DFT results

DD-r²SCANH predicts that BiGaCl6 (R-3) has a computed smallest direct gap of 4.499 eV.